We ran DFT (r2SCAN) on BaO6PbTi2 (Cm) and found that its formation energy per atom is -3.01 eV per atom.